Q: What does r2SCAN give for hexagonal TaAu₃ (space group P6̄m2)?
A: The heat of formation is 0.0 eV/atom.

Task: estimate the r2SCAN+D3(BJ) result for trigonal W₂VS₄Se₂ (space group P3m1) (FM) (remark: doubtful: it includes the strain energy of another functional's geometry).
Answer: heat of formation -0.9 eV/atom

Task: estimate the BEEF-vdW result for hexagonal Pt₂PbSi₂ (space group P6₃/mmc).
Answer: heat of formation -0.3 eV/atom

Q: What does r2SCAN give for tetragonal CuIn₂SbSe₂ (space group I4̄m2)?
A: The heat of formation is -0.4 eV/atom.

Task: estimate the LDA result for tetragonal Pd₄Cu₃Pb (space group I4/mmm) (remark: doubtful: it includes the strain energy of another functional's geometry).
Answer: heat of formation -0.1 eV/atom

Q: What does HSE06 give for trigonal HfCrCN (space group P3m1) (remark: not the ground state; doubtful: it includes the strain energy of another functional's geometry)?
A: The heat of formation is -0.3 eV/atom.

Task: estimate the r2SCAN result for Ti2ZrC (space group P63/mmc).
Answer: heat of formation -0.5 eV/atom

Task: estimate the r2SCAN result for rhombohedral VSiO₂ (space group R3̄m).
Answer: heat of formation -1.8 eV/atom